Computed values

single O atom on the Ir(211) surface bearing 1.6 CH3C5H4 per nm², 1.82 nm² cell by r2SCAN+rVV10//rev-vdW-DF2 (remark: the same calculation in rev-vdW-DF2 missed its lab check on clean surfaces; the clean surface's cell may differ in width) → weakening of adsorption relative to the clean surface (positive if weaker) 0.00 eV
oxygen vacancy near the a-La2O3/a-SiO2 interface, 2.2 Å into the amorphous La2O3 from interface 2, at a site bonded to 4 La by HISS (remark: one site in one model; the glass itself may hold the carrier; a nearby site is lower; a lower state of another sort isn't counted; the same calculation in HSE06 missed its lab check) → (+1/0) charge transition level above the VBM of amorphous La2O3 4.43 eV
ZrO2(-111) (monoclinic, fluorinated surface, 18.0 F/nm²), ligand transfer F* + AlH(CH3)2 → H* + AlF(CH3)2, which hands H to a top Zr atom (originally bonded to 5 F and 3 O), 1.33 nm² cell by r2SCAN+rVV10 (remark: the product has a lower form; the starting site has a lower form; the surface is metastable, as it has a lower form) → zero-point energy correction to the reaction energy, from separated reactants to separated products 0.06 eV
MgF2 (110), reaction Mg* + 2 F* + CH3CN(g) → Mg vacancy + MgF2(CH3CN)(g) at a top Mg atom (originally bonded to 5 F), 1.58 nm² cell by rev-vdW-DF2//r2SCAN+rVV10 (remark: not checked against measurements) → net reaction energy per atom removed 4.42 eV
otherwise bare InN(10-10), reaction Al(CH3)2* + H* → AlCH3* + CH4(g) (elimination from an adsorbed fragment; the group's CH3 leaves with the other site's H) at two bonded surface atoms (In-H and N-Al(CH3)2), 1.61 nm² cell by RPBE//r2SCAN+rVV10 (remark: not checked against measurements; the initial surface has a lower form; the surface rearranged as it relaxed) → reaction energy ΔEr to the isolated products -0.77 eV, ΔE(ads. products), pre-desorption reaction energy -0.61 eV
bare molybdenum (110) substrate, band of the scissor of CH2 bonded to two Mo and N (one mode per cell) at the reacting site after the step NMe2* → MeN=CH2* + H* (earlier: NMe2 is adsorbed alone), 1.1 nm² cell by rev-vdW-DF2 (remark: not checked against measurements; the product may have lower forms) → IR band intensity per simulation cell (electric field along the surface normal) 2.3 km/mol
InSb (F-43m) at a substitutional Si doping level of 9.0×10²⁰ cm⁻³ (In-site dopant fraction x = 6.25%), periodic array of neutral dopants, at the undoped r2SCAN+rVV10 lattice, no spin-orbit coupling by TASK on r2SCAN geometries (remark: the same calculation in HSE06 missed its lab check; the sampled k-points may miss some valleys) → electron effective mass from the plasma frequency 0.218 m_0, ħω_p 2.39 eV
WSi2 (No. 139), Ir_Si, rich limits set by the pure elements or spontaneous vacancies, ignoring other compounds by PBEsol on r2SCAN geometries (remark: not checked against measurements; may not be converged with the cell's size) → defect formation energy of dissolved Ir, W-rich chemical potentials, bulk Ir reference 2.09 eV, defect formation energy of dissolved Ir, Si-rich chemical potentials, bulk Ir reference 2.76 eV
isolated slab with 6 metal-atom layers built from bulk P21/c ZrO2 in the (001) orientation, 2×1 cell, bare, doped with 1 La for Zr and 1 F for O per 54 Å² cell, dopants in the second cation layer by one-shot HSE06 on r2SCAN+rVV10 orbitals and geometries (remark: the same calculation in r2SCAN+rVV10 missed its lab check) → ΔE_seg referenced to the film's central layers (negative if exothermic) -0.457 eV per La
inward diffusion of H at the Si-terminated MnP-type RhSi(011) surface, axes b < a < c, the most weakly bound atom of an adsorbed layer of 10.1 H atoms/nm² (8 per cell), with the others left on the surface, from its most stable site on the surface to that up to 2.15 Å deep, no tunneling by r2SCAN+rVV10 + harmonic transition-state theory on rescaled rev-vdW-DF2 geometries and vibrations (remark: not checked against measurements) → base-10 logarithm of the rate constant in s⁻¹ at 200 °C 0.8, base-10 logarithm of the rate constant in s⁻¹ at 300 °C 2.9, base-10 logarithm of the rate constant in s⁻¹ at 400 °C 4.4
ZrN (No. 225), in shear on (001) along [100], other stresses relaxed by r2SCAN → small-strain shear modulus 126 GPa
trivalent Si center back-bonded to two Si atoms and one O atom near the interface of Si(001)/SiO2/Hf0.5Zr0.5O2, 0.6 Å into the Si from interface 1, the upper (001) face of Si against SiO2, total charge 0, reaction: Si• + H2 → Si-H + H by HSE06 (remark: one path at one site in one model; this method missed its lab check) → reaction energy for infinitely separated reactants and products 1.01 eV
held-flat layered hexagonal Zn0.67Mg0.33O with Se on the anion site at 4.17% occupancy, stress-free, one quasi-random Zn32Mg16O46Se2 cell by PBEsol (remark: not checked against measurements) → a-axis lattice parameter 3.463 angstrom, unit-cell parameter c 4.482 angstrom
OH-terminated α-cristobalite SiO2(101) bearing 4.9 single Si–OH groups per square nanometer, O atom (in C9H17N2O3Ti; bonded to C and O) of the adsorbed product of the step O-Ti(C5H5)(NMe2)2* + O3 → O-Ti(NMe2)2(C5H5O3)* (earlier: TiCp(NMe2)3 binds at O-H and loses NMe2 as HNMe2), coverage 0.61 per nm² by r2SCAN ΔSCF on r2SCAN+rVV10 geometries (remark: not checked against measurements; the product may have lower forms) → initial-state (IS) contribution to the O 1s core-electron binding energy (CEBE) shift from O bound to another O atom in gaseous O3 -0.77 eV
clean β-Si3N4(10-10) slab, C atom (in CH3; bonded to 3 H, and to Si of the surface; one of 2 alike) of reacted InMe3 (split into CH3In (on N) and 2 × CH3 (on Si)), coverage 0.76 per nm² by PBEsol ΔSCF on r2SCAN+rVV10 geometries (remark: not checked against measurements; other products may be lower) → chemical shift ΔEb of the C 1s core level relative to C with 3 H and one In as bonded neighbours in an isolated In(CH3)3 molecule 0.90 eV
amorphous ternary oxide containing indium and gallium in a mole ratio of 1 to 5, O atom (bonded to 1 In and 2 Ga at 1.88 to 2.08 Å), defect-free, quenched sample 4 by LAK on r2SCAN geometries (remark: such values missed their lab check; a learned potential made the glass) → ¹⁷O QCC (C_Q) 3.70 MHz
OH on Se's site in free-standing monolayer SnSe (puckered) by HSE06 (remark: such values missed their lab check) → (+/-) CTL above the VBM 1.07 eV, (+/-) CTL below the CBM 0.53 eV, ε(+1/-1) vs. vacuum -3.71 eV
uncovered (110) surface of TiO2 in the rutile structure, reaction Ti(tfac)4* + 4 H* (on O) → Ti vacancy holding 4 H + Ti(tfac)4(g) (tfac = trifluoroacetylacetonate) at a top Ti atom (originally bonded to 5 O), 1.15 nm² cell by HSE06-D3(BJ)//r2SCAN+rVV10 (remark: not checked against measurements; crowded by its periodic images; sensitive to the slab's thickness) → etch product desorption energy 3.08 eV
oxygen interstitial close to the amorphous HfO2/amorphous InGa3Zn2O8 interface, 4.1 Å into the amorphous HfO2 from interface 2, bonded to 2 Hf + 1 O at charge 0, bonded to 5 Hf at charge -2 by TASK (remark: one site in one model; shallow levels aren't counted; its depth differs with its charge) → stable defect charge at EF − EV = 0, with EV that of a-InGa3Zn2O8 0.00 e, thermodynamically stable charge state for EF at the a-InGa3Zn2O8 CBM -2 e
amorphous oxide with a metal composition of In:Ga:Zn = 1:4:1, Ga atom (bonded to 4 O; 3.91 Å from the defect) at interstitial H (charge -1; as H on metal; nearest metals Ga at 1.7 Å, Zn at 1.8 Å, Ga at 2.8 Å, Ga at 3.0 Å and Ga at 3.1 Å) by r2SCAN (remark: such values missed their lab check; a learned potential made the glass; usually not the lowest form at this charge; the sign means little, as η is near 1) → ⁷¹Ga quadrupolar coupling constant C_Q -8.9 MHz, quadrupolar asymmetry 0.90
amorphous oxide with a metal composition of In:Ga:Zn = 2:1:2, O atom (neighbours Ga at 1.93 Å (which has 4 O), In at 2.20 Å (4 O), In at 2.31 Å (6 O), In at 2.35 Å (6 O); 2.48 Å from the defect) at an O vacancy with one H 3.6 Å away (charge 0; as H on metal; the missing O was bonded to 1 In, 1 Ga and 1 Zn; the metals nearest to the vacant site are In at 1.9 Å, In at 2.0 Å, In at 2.1 Å, In at 3.3 Å and In at 3.8 Å) by HSE06 on r2SCAN geometries (remark: a learned potential made the glass; this form is never the stable one in HSE06) → Ns↑ − Ns↓ in the atom's PAW sphere 0.007 electrons, p-orbital spin population in the atom's PAW sphere 0.052 electrons
MFM capacitor at 0 V (ferroelectric: tetragonal P4mm PbTiO3 (001), both electrodes: Rh (001)), 16 cation planes thick, ending in TiO2 below and PbO above, fcc Rh strained to fit the film, abrupt single-domain model, polarized away from the top interface, planes counted from the interface that the polarization points away from by r2SCAN+rVV10 (remark: not checked against measurements) → out-of-plane component of the cation–anion relative polar displacement for cation layer 7 0.29 angstrom, out-of-plane component of the cation–anion relative polar displacement for cation layer 8 0.24 angstrom, out-of-plane component of the cation–anion relative polar displacement for cation layer 9 0.30 angstrom, out-of-plane component of the cation–anion relative polar displacement for cation layer 10 0.24 angstrom, out-of-plane component of the cation–anion relative polar displacement for cation layer 11 0.29 angstrom, out-of-plane component of the cation–anion relative polar displacement for cation layer 12 0.24 angstrom
otherwise bare GaN(10-10), reaction SiH3* → SiH2* + H* (decomposition of an adsorbed fragment; the group's H moves to a surface Ga atom that is three or more bonds from its site, and its Si atom bonds to a surface N atom that is two bonds from its site) at two bonded surface atoms (Ga-H and N-SiH3), 1.32 nm² cell by HSE06-D3(BJ)//r2SCAN+rVV10 (remark: r2SCAN+rVV10 missed its lab check on barriers) → forward reaction barrier, Ea,fwd 1.36 eV, reverse barrier 0.73 eV
aqueous hydrolysis of the Si-O bond of the silicon cluster model SiH2(SiH3)-OH, 3 further explicit waters, in pure water, associative path by r2SCAN-D4/SMD//B3LYP-D4 (remark: this method missed its lab check) → free energy of the pre-reaction complex with respect to the isolated reactants at 25 °C 11.5 kJ/mol, ΔG(separated reactants → intermediate adduct) at 25 °C 81.9 kJ/mol, ΔG of the product complex vs. separated reactants (25 °C) 10.0 kJ/mol
reaction of GeCl4 with H2O2 to form GeCl3OOH and HCl in the gas phase by ωB97X-D3(BJ) → ΔS‡(298 K, 1 bar) relative to separated reactants on the singlet surface -148.9 J/(mol K), zero-point energy correction to the activation enthalpy from separated reactants (singlet pathway) -7.5 kJ/mol
F-covered AlN(10-10) at a coverage of 8.6 F atoms/nm², starting from the clean surface, removal of one surface atom as AlF3(g), 0.93 nm² cell by HSE06//r2SCAN+rVV10 (remark: not checked against measurements; a rebuilt layer, which a real surface needn't reach; an upper bound) → minimum removal energy over the sites sampled, any ligands coming from the surface 4.95 eV
aqueous cleavage of the Si-O bond of Si(CF3)(OH)2-OSiH3 (a cluster model of a low-k film or a silane's monolayer) by water, 3 further explicit waters, in pure water, associative path by PBE0-D3(BJ)/SMD//B3LYP-D4 (remark: this method missed its lab check) → ΔG of the product complex vs. separated reactants (25 °C) 14.2 kJ/mol
reactant adduct in the vapor-phase protolysis step NbCl5 + CH3CH2OH → Nb(CH3CH2O)Cl4 + HCl, singlet by ωB97M-V//ωB97X-D3(BJ) (remark: not checked against measurements) → ΔH_298 with respect to the isolated reactants -84.7 kJ/mol
Cp2MoH2 + SiCl4 → Cp2Mo(H)Cl + SiHCl3 exchange in the gas phase by PW6B95-D3(BJ)//ωB97X-D3(BJ) (remark: not checked against measurements) → ΔrH(298 K) 21.0 kJ/mol
one-OH-one-H-per-dimer Si(100)-(2×1) with all OH on the same side of the row, etch step (*Si)2(*SiH)Si(OH) + HF(g) + HF(g) → (*Si)2(*SiH)SiF + HF(g) + H2O(g) (HF replacing OH, with a second HF as the proton's relay), 1.18 nm² cell by ωB97M-V//r2SCAN+rVV10 with a CCSD(T) cluster correction (remark: not checked against measurements; the surface is metastable, as it has a lower form) → joint adsorption energy of both molecules prior to reaction, with negative values for bound states -1.28 eV
Ruddlesden-Popper Sr5Ti4O13 with 2 La for Sr and 2 Sc for Ti in 2 formula units, lowest arrangement found, stress-free, space group P-1, the ideal Ruddlesden-Popper cell's axes a ≤ b, single domain at 0 K and fixed strain by PBEsol (remark: the same calculation in r2SCAN+rVV10 missed its lab check) → minimum eigenvalue of the total (electronic + ionic) dielectric tensor 32.4, median eigenvalue of the static permittivity tensor εs 96.8, largest principal static dielectric constant 146
CF2/H(1 ML, fcc)/Co(0001), coverage 1.19 per nm², reacted: CHF2 (with H from the surface, on Co) by rev-vdW-DF2 (remark: not checked against measurements; other products may be lower) → reactive chemisorption energy, gas-phase reference (negative = exothermic) -1.60 eV